DFT results

| crystal | case | method | remark | result |
|---|---|---|---|---|
| CH3C(CH2)NH2* dissociating to CH2C(CH2)NH2* + H* on Al/Cu-terminated η2-CuAl(001) (b < c < a) | - | rev-vdW-DF2 | not checked against measurements | reaction energy at infinite separation of the adsorbed species 0.28 eV |
| α-cristobalite SiO2(101) with single silanols (one OH per surface Si) at 4.9 per nm² | reaction O-La(C5H5)2* + O3 → O-La(C5H5)(C5H5O3)* (oxidant's insertion; following O-H* + LaCp3 → O-La(C5H5)2* + CpH; the grafted La is bonded to two O and two OH of the surface), 1.63 nm² supercell | RPBE//r2SCAN+rVV10 | not checked against measurements; its electronic state is in doubt | reactant adsorption energy (negative if bound) 0.05 eV |